Computed values

BEEF-vdW run on Al5As5In2P2 (Cm), Hg dopant on an In site (HgIn) (next to 4 As), 1 of 6 replaced (remark: doubtful) finished: substitution energy E_sub = 1.41 eV